With DD-r2SCAN, we obtain for a Ba substitutional on Hf in baddeleyite-type HfO2 (net spin 1 μB at charge -1 and 0 μB at charge -2) (remark: one charge is never the lowest (negative U); the host also self-traps holes; such values missed their lab check) a vertical emission energy if radiative (hole capture at charge -2) of 0.71 eV and a vertical photoionization energy (hole release from charge -1) of 3.71 eV.